{"compound": "CoBrCl", "system": "isolated sheet, +1.5% equibiaxial in-plane strain", "method": "PW91", "magnetic moment [μ_B/atom]": 1.00}
{"compound": "Fe₄CoNi", "space_group": "#6", "method": "DFT-PBE", "magnetic moment [μ_B/atom]": 2.04}